formula & symmetry & case & theory & remark & result \\
\hline
amorphous ternary oxide containing indium and zinc in a mole ratio of 1 to 3 & - & O atom (bonded to 1 In and 3 Zn; 2.85 Å from the defect) at an O vacancy (charge +2; the missing O was bonded to 1 In and 2 Zn; nearest metals Zn at 2.2 Å, In at 2.2 Å, Zn at 2.2 Å, Zn at 2.5 Å and Zn at 2.8 Å) & HSE06 on r2SCAN geometries & such values missed their lab check; a learned potential made the glass & quadrupole coupling C_Q of ¹⁷O -2.00 MHz \\
SiC & P63mc, #186 & struck C lattice atom, single 67.5 eV recoil event, 4H structure, one of the nonequivalent lattice sites, 4-fold coordinated by Si, 192-atom simulation cell, T = 0 K, initial velocity along [0.01 0.04 -0.05 1] at 69° to a nearest-neighbor direction, aimed 0.1 Å wide of the Si atom 3.1 Å ahead & r²SCAN & not checked against measurements & energy stored in the relaxed damage 5.96 eV \\
Si(110), with one H on each top Si atom & - & N atom (in N2, which has no bond to the surface; bonded to N; one of 2 alike) of reacted N2O (split into N2 (with no bond to the surface) and O (on Si)), coverage 0.80 per nm² & r2SCAN ΔSCF on r2SCAN+rVV10 geometries & other products may be lower; less sure, as electrons probably drifted into a level that the hole pulls down; a charge-transfer final state, so the main line may lie higher & core-level N 1s binding energy (from the vacuum level of the adsorbate-free surface, calibrated to one measured line) 406.02 eV \\
surface reaction HCOOH* → CHOH* + O* over Ru(0001) in the presence of 2.5 adsorbed acac groups per nm² & - & 1.59 nm² cell, acac: acetylacetonate & harmonic transition-state theory on optB88-vdW//rev-vdW-DF2 & the same calculation in rev-vdW-DF2 missed its lab check on clean surfaces' barriers & log10 of the forward rate constant in s⁻¹ (200 °C) 5.8; log10 of the forward rate constant in s⁻¹ (300 °C) 7.0; log10 of the forward rate constant in s⁻¹ (400 °C) 7.9; log10 of the backward rate constant in s⁻¹ (300 °C, per site at unit coverages) -0.3 \\